Simulation summary

r2SCAN+SOC gives SrMg2Ag3 (space group #191) a density of states within about 0.4 eV of the Fermi energy of 0.433 states/eV per atom.
r2SCAN gives CrGe (space group #198) (+1% biaxial strain in the (001) plane) a V/N of 14 Å^3/atom.